First-principles data

With rev-vdW-DF2//r2SCAN+rVV10, we obtain for the reaction 1/2 F2(g) → F(surface) on F-passivated Si(111) slab, one F per top Si atom, with 1.7 F per square nanometre adsorbed on it (in-plane supercell area: 1.15 nm2) (remark: r2SCAN+rVV10 missed its lab check on metals; a rebuilt layer, which a real surface needn't reach) an average ΔE of reaction over the coverage range from zero to the present coverage of -3.21 eV.
With LC-ωPBE-D3(BJ)/SMD//B3LYP-D4, we obtain for the splitting of Si(CH₃)(OH)₂-NHSiH₃ (model cluster for SiCN) at its Si–N bond by the HF₂⁻ anion together with the NH₄⁺ cation in aqueous medium (3 additional explicit water molecules, 1 M preassociated etchant, associative pathway) (remark: this method missed its lab check; the change with temperature is unreliable; ωB97M-V's Si-N barriers are far below those from measured etch rates) a decadic logarithm of the Eyring–Polanyi rate per bond in s⁻¹ at 80 °C with the pre-formed etchant complex at 1 mol dm⁻³ of 2.2.
With r2SCAN + one-dimensional multiphonon theory with HSE06 coupling, we obtain for the point defect C_{O} in wurtzite ZnO in P6₃mc, hexagonal (net spin moment: 1 μB for charge +3, 0 μB for charge +2, metastable defect configuration for charge +3) (remark: one charge is never the lowest (negative U); from an extrapolated curve; near or past the s-wave limit, so it only shows fast capture; such values missed their lab check badly, and real capture can be far faster) an electron capture cross-section σn at room temperature via direct multiphonon emission, defect charge q = +3 before capture of 1.6e-12 cm².
With BEEF-vdW on rev-vdW-DF2 geometries, we obtain for an ordered monolayer of the carboxylic acid C12H24O2 (R-COOH → RCOO* + ½ H2, R = undecyl) on bare Ir(111) (5.24 molecules per nm², 1 per cell) (remark: this kind of calculation missed its lab check; such changes were mostly too negative) a work function shift ΔΦ on coating of -2.11 eV.
With r2SCAN, we obtain for an In atom (bonded to 5 O; 3.20 Å from the defect) at an O vacancy (charge +2; the missing O was bonded to 2 In and 1 Ga; nearest metals Ga at 2.1 Å, In at 2.3 Å, In at 3.2 Å, In at 3.2 Å and Zn at 4.0 Å) in a-InGaZnO₄ at a low density of 4.75 g/cm³ (remark: such values missed their lab check, which had only other elements; a learned potential made the glass; includes a lasting rearrangement of the glass) a ¹¹⁵In nuclear quadrupole coupling constant (C_Q) of -255 MHz and an EFG tensor asymmetry of 0.85.
Calculations on the point defect Ru_{Si} in 3C-SiC (3C polytype, charge +1, spin 1/2, about D2d symmetry, nucleus: C with 4 Si at 1.88 to 1.89 Å, 3.63 Å from the atom with the most spin, mean of 4 alike) with r2SCAN on HSE06 geometries (remark: in a test radical the isotropic part was over 25% off the all-electron value) yield an A_iso(¹³C) of 2.85 MHz and a ¹³C anisotropic hyperfine parameter b (A∥ = a + 2b) of 1.02 MHz.
With PBEsol, we obtain for the band of the Hf-N stretch of N bonded to two C and Hf (mixed with the rock of CH3 bonded to N; symmetric N-C stretch of CH3 bonded to N; the higher in wavenumber of 2 such; one mode per cell) at the reacting site before the step O-H* + O-Hf(C5H5)(NMe2)2* → (O)2Hf(C5H5)(NMe2)* + HNMe2 (earlier: HfCp(NMe2)3 binds at O-H and loses NMe2 as HNMe2) on amorphous SiO2 with 4.1 OH per nm² (1.5 nm² cell) (remark: not checked against measurements; one small patch, and a learned potential made the glass; rough, from few k-points) an IR intensity per cell summed over both in-plane directions of 21 km/mol.
Calculations on AlN in the NaCl (B1) structure containing 4.17% boron and 4.17% lanthanum on the metal sites (fully relaxed, single Al₄₄B₂La₂N₄₈ SQS) with HSE06 on r2SCAN+rVV10 geometries (remark: the same calculation in r2SCAN+rVV10 missed its lab check) yield a ΔE vs. wurtzite (B4) of 410.6 meV per formula unit.